Crystal  Symmetry  Case  Method  Remark  Result
ordered Ga0.25Al0.75P  P-43m, #215  carbon in an interstitial position, atomically ordered alloy, each species in equilibrium with its pure elemental phase  HSE06 hybrid DFT  a lower state may be missing; not checked against measurements  E_form (EF at midgap) 4.55 eV; energetically most favorable charge state, Fermi level halfway between VBM and CBM 0.00 e; formation energy at the VBM for charge state +2 3.55 eV; formation energy at the VBM for charge state +1 3.75 eV; formation energy at the VBM for charge state 0 4.55 eV; formation energy at the VBM for charge state -1 6.26 eV
α-cristobalite SiO2(101) with 4.9 single silanols per nm²  -  reaction O-H* + Si(OMe)4 + H2O → O-Si(OMe)3* + MeOH + H2O (first ligand exchange), 1.63 nm² cell  rev-vdW-DF2//r2SCAN+rVV10  r2SCAN+rVV10 missed its lab check on barriers; the saddle covers only part of the step  ΔE‡ relative to the adsorbed reactants 1.13 eV; ETS relative to the separated reactants -0.62 eV; transition-state energy relative to the adsorbed products 1.05 eV
Mo2N (molybdenum nitride)  I4_1/amd, #141  freestanding nanowire (growth direction [100], diameter 0.93 nm), 24 atoms per unit cell, composition Mo16N8, T = 300 K, transport along the wire axis, projected onto atomic spheres  r2SCAN meta-GGA  -  ballistic conductance fraction at undercoordinated sites 36.0 %
monoclinic ZrO2  -  defect pair of an aluminum substitutional on zirconium and a chlorine substitutional on oxygen, charge +1, spin 1/2, on the O site with 3 Zr at a mean 2.09 Å, about C1 symmetry, nucleus: Al with 5 O at 1.81 to 2.04 Å and 1 Cl at 2.31 Å, part of the defect, 3.16 Å from the atom with the most spin  HSE06 hybrid DFT  this charge is never the stable one; the isotropic part lacks core polarization  ²⁷Al Fermi contact coupling A_iso 0.97 MHz; axial part b of the aluminum-27 hyperfine interaction (A∥ = A_iso + 2b) 0.59 MHz
Ti on Ni sites at the coincidence-matched interface of bilayer graphene with NiAl(110)  -  1.04 nm² per solute atom, 9:20 coincidence of surface unit cells, 30° in-plane rotation, strain in graphene of 0.8% and -1.2%  r2SCAN+rVV10  the same calculation in r2SCAN missed its lab check; an idealized interface, with no sites tried inside the graphene  Rice-Wang change in work of separation per solute atom, solute on the NiAl fracture surface (negative if embrittling) 0.53 eV; change in interfacial work of separation ΔW_sep per area, solute on the NiAl side after fracture 0.08 J m⁻²
Sc-doped rutile TiO2 with 2 Sc replacing Ti and 1 O vacancy per 8 formula units  -  lowest-energy configuration found, (101) film coherently strained to SnO2, space group P1  DFT (PBEsol)  not checked against measurements; the film keeps a shear from its dopants' order  in-plane epitaxial strain applied through basal lattice constant a (positive for tension) 2.64 %; εin-plane imposed through lattice constant c (tensile strain positive) 5.53 %
monoclinic HfO2(010) sandwiched between Mo(110) electrodes with 5.6 additional O atoms/nm²  -  O atom (bonded to 1 Al at 2.06 Å and 3 Hf at 2.08 to 2.23 Å; bonded to the added Al; 4.4 Å into the monoclinic HfO2(010) from the electrode's outer plane) at Al on Hf's site (3.3 Å into the monoclinic HfO2(010) from the electrode's outer plane) in a stack  PBEsol ΔSCF on r2SCAN geometries  atoms' shifts narrowly missed their lab check; one small model of the interface; atoms move off their sites; the oxide's binding energies are probably too high  Fermi-level-referenced O 1s binding energy (calibrated with one measured line) 531.28 eV
AuAl2 intermetallic  Fm-3m, #225  calcium substitutional on gold  optB86b-vdW on r2SCAN geometries  not checked against measurements  Ca impurity formation energy, referenced to bulk Ca and bulk Au 3.30 eV
zinc-blende GaP  F-43m  As on Ga's site, net spin 0 μB at charge 0 and 1 μB at charge -1  HISS  other motions may carry the capture; from an extrapolated curve; such barriers missed their lab check, and real ones can be far lower  Marcus barrier height for hole trapping at the defect with charge -1 1.32 eV
zinc-blende GaAs  -  titanium substitutional on gallium, 300 K, defect conc. 1E20/cm3, q = -1, 2 unpaired e⁻, relaxation-time approx., excl. free-carrier scattering  r2SCAN + T-matrix and Boltzmann transport  this method missed its lab check on dopants that give free carriers; the defect's scattering is probably a little low; leaves out scattering by the defect's spin or reorientation  phonon frequency at 50% cumulative lattice thermal conductivity 1.7 THz; cutoff phonon mean free path for 50% accumulation of κ_lat 130 nm
additional Fe atom in carbon-doped oxide (SiCOH) with one methyl per Si atom  -  charge state 0, ground-state site in each structural model, averaged over models  PBEsol on r2SCAN geometries  not checked against measurements; the glass is a bond-switching model  solution energy referenced to bulk Fe 4.18 eV; incorporation energy relative to an isolated Fe atom -1.48 eV
H/Si(111) at a coverage of one H on every top-layer Si atom  -  etch step (*Si)Si(OH)3 + H(g) → *Si• + SiH(OH)3(g) (H• breaking the last Si-Si back bond), simulation cell of 1.15 nm²  r2SCAN+rVV10  its k-points omit Γ, so the gap may be too wide  vacuum-aligned HOMO level of the starting slab -5.01 eV; E_LUMO − E_vac of the slab before reaction -3.58 eV; highest occupied orbital energy ε_HOMO of the slab relative to E_vac (post-step, any volatile product removed) -5.06 eV; lowest unoccupied energy level of the slab relative to vacuum after the reaction step and removal of any gaseous product -3.95 eV